Computed values

Q: What does LAK on r2SCAN geometries give for an O atom (bonded to 1 In and 3 Zn; 3.67 Å from the defect) at an O vacancy (charge +2; the missing O was bonded to 3 In and 2 Zn; nearest metals Zn at 2.2 Å, In at 2.4 Å, In at 2.4 Å, Zn at 2.4 Å and In at 2.6 Å) in amorphous In-Zn oxide (In:Zn = 1:2) (remark: such values missed their lab check; a learned potential made the glass)?
A: The ¹⁷O quadrupolar coupling constant C_Q is 2.14 MHz.

Task: estimate the LAK on r2SCAN geometries result for an O atom (bonded to 1 In and 2 Ga at 1.84 to 2.12 Å) in amorphous phase of InGaZnO4 (270 K/ps quench) (quenched, defect-free, sample ID 3) (remark: such values missed their lab check; a learned potential made the glass).
Answer: ¹⁷O quadrupolar coupling constant C_Q 4.69 MHz

Q: What does LAK on r2SCAN geometries give for an O atom (bonded to 1 In and 2 Ga; 2.63 Å from the defect) at an O vacancy holding one H (charge -1; as H on metal; the missing O was bonded to 1 In and 2 Ga; nearest metals Ga at 1.7 Å, In at 1.8 Å, Ga at 2.3 Å, Ga at 3.2 Å and Ga at 3.3 Å) in amorphous 1:4:1 indium-gallium-zinc oxide (remark: such values missed their lab check; a learned potential made the glass; metals trap two of the electrons, and in HSE06 such forms are almost never as stable as charge +1)?
A: The ¹⁷O quadrupolar coupling constant C_Q is 4.06 MHz.

Q: What does LAK on r2SCAN geometries give for an O atom (bonded to 1 In and 3 Zn; 3.73 Å from the defect) at interstitial H (charge -1; as a hydroxyl; nearest metals Zn at 2.3 Å, Zn at 2.4 Å, In at 2.5 Å, In at 2.7 Å and In at 3.3 Å) in amorphous 2:1:2 indium-gallium-zinc oxide (remark: such values missed their lab check; a learned potential made the glass; metals trap two of the electrons, and in HSE06 such forms are almost never as stable as charge +1; includes a lasting rearrangement of the glass)?
A: The ¹⁷O quadrupolar coupling constant C_Q is 1.31 MHz.

Task: estimate the r2SCAN with semicore states result for an O atom (bonded to 2 In and 1 Ga at 1.91 to 2.19 Å) in amorphous 4:2:3 indium-gallium-zinc oxide (quenched, defect-free, sample ID 6) (remark: such values missed their lab check; a learned potential made the glass).
Answer: ¹⁷O quadrupolar coupling constant C_Q 4.81 MHz

Task: estimate the LAK on r2SCAN geometries result for an O atom (bonded to 3 In at 2.07 to 2.11 Å) in In2O3 (amorphous) (quenched, defect-free, sample ID 3) (remark: such values missed their lab check; a learned potential made the glass).
Answer: ¹⁷O quadrupolar coupling constant C_Q 3.70 MHz

Task: estimate the HSE06 on r2SCAN geometries result for an O atom (bonded to 2 In and 1 Ga; 3.85 Å from the defect) at interstitial H (charge -1; as a hydroxyl; nearest metals Zn at 2.4 Å, Ga at 2.5 Å, In at 2.6 Å, In at 2.7 Å and In at 2.8 Å) in amorphous 5:1:3 indium-gallium-zinc oxide (remark: such values missed their lab check; a learned potential made the glass; metals trap two of the electrons, and in HSE06 such forms are almost never as stable as charge +1).
Answer: ¹⁷O quadrupolar coupling constant C_Q 4.63 MHz

Task: estimate the r2SCAN result for an O atom (bonded to 2 In, 1 Ga and 1 Zn; 3.79 Å from the defect) at interstitial H (charge -1; as a hydroxyl; nearest metals Zn at 2.4 Å, Ga at 2.5 Å, In at 2.7 Å, In at 2.7 Å and In at 2.7 Å) in amorphous 2:1:3 indium-gallium-zinc oxide (remark: such values missed their lab check; a learned potential made the glass; metals trap two of the electrons, and in HSE06 such forms are almost never as stable as charge +1; includes a lasting rearrangement of the glass).
Answer: ¹⁷O quadrupolar coupling constant C_Q -1.80 MHz and EFG tensor asymmetry 0.68